Task: estimate the r2SCAN+rVV10 result for a gain peak (mostly the O-H stretch of OH bonded to Si) in the infrared difference spectrum (after less before, reacting groups only, field normal to the surface, 20 cm-1 line width) of the step O-HfCl3* + H2O2 → O-HfCl2(OOH)* + HCl (earlier: HfCl4 binds at O-H and loses Cl as HCl) on hydroxylated α-cristobalite SiO2(101) (single silanols, 4.9 OH/nm²) (in-plane cell area of 1.6 nm²) (remark: such values missed their lab check in r2SCAN+rVV10; the product may have lower forms).
Answer: harmonic vibrational frequency 3806 cm^-1